Crystal  Space group  System  Theory  Remark  Result
rutile GeO2  -  F(O)-V(O), lowest-energy configuration for each charge state  HSE  the supercell may bias an open shell's anisotropy; not checked against measurements  lowest principal value of the elastic dipole (positive if it expands the crystal) (charge 0) 7.3 eV; middle principal value of the elastic dipole (positive if it expands the crystal) (charge 0) 15.4 eV; highest principal value of the elastic dipole (positive if it expands the crystal) (charge 0) 17.2 eV
monoclinic ZrO2  -  Cr(Zr) defect, lowest-energy configuration for each charge state  HSE  the supercell may bias an open shell's anisotropy; not checked against measurements  lowest principal value of the elastic dipole (positive if it expands the crystal) (charge -1, Fermi level at the valence band top) -10.3 eV; middle principal value of the elastic dipole (positive if it expands the crystal) (charge -1, Fermi level at the valence band top) -5.0 eV; highest principal value of the elastic dipole (positive if it expands the crystal) (charge -1, Fermi level at the valence band top) 0.5 eV
wurtzite AlN  -  Sr(Al) defect, lowest-energy configuration for each charge state  DD-r2SCAN  not checked against measurements  lowest principal value of the elastic dipole (positive if it expands the crystal) (charge +1, Fermi level at the valence band top) 18.9 eV; middle principal value of the elastic dipole (positive if it expands the crystal) (charge +1, Fermi level at the valence band top) 20.1 eV; highest principal value of the elastic dipole (positive if it expands the crystal) (charge +1, Fermi level at the valence band top) 27.3 eV
bixbyite In2O3  No. 206  C(i) defect, most stable configuration on the diffusion path  r²SCAN  a rival form or path lies close; not checked against measurements  lowest principal value of the elastic dipole (positive if it expands the crystal) (charge +4, Fermi level at the valence band top) 19.1 eV; middle principal value of the elastic dipole (positive if it expands the crystal) (charge +4, Fermi level at the valence band top) 24.7 eV; highest principal value of the elastic dipole (positive if it expands the crystal) (charge +4, Fermi level at the valence band top) 26.3 eV
β-Si3N4  P63/m  Ta on Si's site, in its lowest form at each charge  HSE  not checked against measurements  lowest principal value of the elastic dipole (positive if it expands the crystal) (charge +1, Fermi level at the valence band top) 10.3 eV; middle principal value of the elastic dipole (positive if it expands the crystal) (charge +1, Fermi level at the valence band top) 16.1 eV; highest principal value of the elastic dipole (positive if it expands the crystal) (charge +1, Fermi level at the valence band top) 18.2 eV
wurtzite GaN  -  W(i) defect, lowest-energy configuration for each charge state  DD-r2SCAN  not checked against measurements  lowest principal value of the elastic dipole (positive if it expands the crystal) (charge +3, Fermi level at the valence band top) 17.7 eV; middle principal value of the elastic dipole (positive if it expands the crystal) (charge +3, Fermi level at the valence band top) 31.5 eV; highest principal value of the elastic dipole (positive if it expands the crystal) (charge +3, Fermi level at the valence band top) 31.8 eV
diamond cubic Si  Fd-3m  B on Si's site next to In on Si's site, in its lowest form at each charge  r²SCAN  -  lowest principal value of the elastic dipole (positive if it expands the crystal) (charge -1, Fermi level at the valence band top) -6.2 eV; middle principal value of the elastic dipole (positive if it expands the crystal) (charge -1, Fermi level at the valence band top) -1.4 eV; highest principal value of the elastic dipole (positive if it expands the crystal) (charge -1, Fermi level at the valence band top) -1.4 eV
InGaZnO4  No. 10  Sn(In)-Zn(Ga), cations ordered, energetically most favourable configuration at each charge  DD-r2SCAN  not checked against measurements  lowest principal value of the elastic dipole (positive if it expands the crystal) (charge 0) -0.3 eV; middle principal value of the elastic dipole (positive if it expands the crystal) (charge 0) 1.1 eV; highest principal value of the elastic dipole (positive if it expands the crystal) (charge 0) 2.6 eV
beta-SiC  -  P(Si)-V(C), lowest-energy configuration for each charge state  r²SCAN  not checked against measurements  lowest principal value of the elastic dipole (positive if it expands the crystal) (charge +2, Fermi level at the valence band top) -6.3 eV; middle principal value of the elastic dipole (positive if it expands the crystal) (charge +2, Fermi level at the valence band top) -6.3 eV; highest principal value of the elastic dipole (positive if it expands the crystal) (charge +2, Fermi level at the valence band top) 7.8 eV
alpha-Al2O3  No. 167  Cr(Al) defect, lowest-energy configuration for each charge state  r²SCAN  the supercell may bias an open shell's anisotropy; not checked against measurements  lowest principal value of the elastic dipole (positive if it expands the crystal) (charge -1, Fermi level at the valence band top) 4.9 eV; middle principal value of the elastic dipole (positive if it expands the crystal) (charge -1, Fermi level at the valence band top) 14.3 eV; highest principal value of the elastic dipole (positive if it expands the crystal) (charge -1, Fermi level at the valence band top) 17.9 eV
monoclinic HfO2  P21/c  Sn on Hf's site next to a vacancy of Hf, in the lowest form on its migration path  GGA-PBEsol  a rival form or path lies close; not checked against measurements  lowest principal value of the elastic dipole (positive if it expands the crystal) (charge -4, Fermi level at the valence band top) 6.5 eV; middle principal value of the elastic dipole (positive if it expands the crystal) (charge -4, Fermi level at the valence band top) 10.9 eV; highest principal value of the elastic dipole (positive if it expands the crystal) (charge -4, Fermi level at the valence band top) 24.7 eV
periclase (MgO)  -  N(O)-V(O), lowest-energy configuration for each charge state  r²SCAN  not checked against measurements  lowest principal value of the elastic dipole (positive if it expands the crystal) (charge +1, Fermi level at the valence band top) 5.4 eV; middle principal value of the elastic dipole (positive if it expands the crystal) (charge +1, Fermi level at the valence band top) 8.6 eV; highest principal value of the elastic dipole (positive if it expands the crystal) (charge +1, Fermi level at the valence band top) 9.2 eV
cubic boron nitride  -  substitutional Cu impurity at the B site, lowest-energy configuration for each charge state  r²SCAN  not checked against measurements  lowest principal value of the elastic dipole (positive if it expands the crystal) (charge 0) 17.5 eV; middle principal value of the elastic dipole (positive if it expands the crystal) (charge 0) 18.2 eV; highest principal value of the elastic dipole (positive if it expands the crystal) (charge 0) 28.5 eV
wurtzite ZnO  P63mc  interstitial B, in the lowest form on its migration path  GGA-PBEsol  not checked against measurements  lowest principal value of the elastic dipole (positive if it expands the crystal) (charge +3, Fermi level at the valence band top) 24.8 eV; middle principal value of the elastic dipole (positive if it expands the crystal) (charge +3, Fermi level at the valence band top) 25.4 eV; highest principal value of the elastic dipole (positive if it expands the crystal) (charge +3, Fermi level at the valence band top) 25.4 eV
zinc-blende Si0.5Ge0.5  -  Ge(i) defect, chemically ordered alloy, most stable configuration at every charge state  HSE  the same atoms are lower as another defect; not checked against measurements  lowest principal value of the elastic dipole (positive if it expands the crystal) (charge 0) 5.6 eV; middle principal value of the elastic dipole (positive if it expands the crystal) (charge 0) 7.5 eV; highest principal value of the elastic dipole (positive if it expands the crystal) (charge 0) 15.4 eV
diamond (C)  -  Sc(C) defect, lowest-energy configuration for each charge state  HSE  -  lowest principal value of the elastic dipole (positive if it expands the crystal) (charge 0) 24.1 eV; middle principal value of the elastic dipole (positive if it expands the crystal) (charge 0) 36.0 eV; highest principal value of the elastic dipole (positive if it expands the crystal) (charge 0) 53.0 eV
fcc Ag  -  Ru(Ag)-V(Ag), most stable configuration on the diffusion path  r²SCAN  a rival form or path lies close; the same calculation in PBEsol missed its lab check  lowest principal value of the elastic dipole (positive if it expands the crystal) -5.3 eV; middle principal value of the elastic dipole (positive if it expands the crystal) -5.1 eV; highest principal value of the elastic dipole (positive if it expands the crystal) -5.1 eV
alpha-quartz SiO2  No. 154  N(O)-F(i), lowest-energy configuration for each charge state  HSE  not checked against measurements  lowest principal value of the elastic dipole (positive if it expands the crystal) (charge 0) -0.1 eV; middle principal value of the elastic dipole (positive if it expands the crystal) (charge 0) 2.6 eV; highest principal value of the elastic dipole (positive if it expands the crystal) (charge 0) 4.6 eV
C54-TiSi2  -  pair made of a vanadium-for-titanium substitution and a titanium-site vacancy, most stable configuration on the diffusion path  r²SCAN  a rival form or path lies close; not checked against measurements  lowest principal value of the elastic dipole (positive if it expands the crystal) -10.6 eV; middle principal value of the elastic dipole (positive if it expands the crystal) -7.5 eV; highest principal value of the elastic dipole (positive if it expands the crystal) -5.2 eV
hcp Co  No. 194  Cu(Co)-V(Co), most stable configuration on the diffusion path  GGA-PBEsol  a rival form or path lies close; the same calculation in RPBE missed its lab check  lowest principal value of the elastic dipole (positive if it expands the crystal) -4.3 eV; middle principal value of the elastic dipole (positive if it expands the crystal) -3.7 eV; highest principal value of the elastic dipole (positive if it expands the crystal) -3.2 eV
theta-CuAl2  -  Cd(Al) defect  r²SCAN  not checked against measurements  lowest principal value of the elastic dipole (positive if it expands the crystal) 2.9 eV; middle principal value of the elastic dipole (positive if it expands the crystal) 4.1 eV; highest principal value of the elastic dipole (positive if it expands the crystal) 5.5 eV
fluorite-type CoSi2  No. 225  Nb(Co)-V(Co), most stable configuration on the diffusion path  r²SCAN  a rival form or path lies close; not checked against measurements  lowest principal value of the elastic dipole (positive if it expands the crystal) 8.8 eV; middle principal value of the elastic dipole (positive if it expands the crystal) 14.1 eV; highest principal value of the elastic dipole (positive if it expands the crystal) 14.2 eV
ordered Hf0.5Zr0.5O2  No. 7  Co(Hf) defect, chemically ordered alloy, most stable configuration at every charge state  r²SCAN  the supercell may bias an open shell's anisotropy; not checked against measurements  lowest principal value of the elastic dipole (positive if it expands the crystal) (charge -1, Fermi level at the valence band top) -3.7 eV; middle principal value of the elastic dipole (positive if it expands the crystal) (charge -1, Fermi level at the valence band top) -2.1 eV; highest principal value of the elastic dipole (positive if it expands the crystal) (charge -1, Fermi level at the valence band top) 3.1 eV